Simulation summary

compound  space group  observed  functional  result
Y7Pd2Au  Cmc21  -  r2SCAN  bulk modulus B_0 59 GPa
FeB-type lanthanum monosilicide  Pnma  density 5.386 g/cm³ (orthorhombic, X-ray density)  r2SCAN  mass per unit volume 5.36 g/cc; energy above the lowest-energy combination of other phases -28 meV per atom; cohesive energy per atom 5.10 eV per atom; density of states at the Fermi level 0.68 per eV per atom
NaCaSbO4  Pbcn  -  r2SCAN  formation energy per atom -2.23 eV per atom
CaCdBe(SO4)F4  Amm2  -  r2SCAN  formation energy per atom -2.70 eV per atom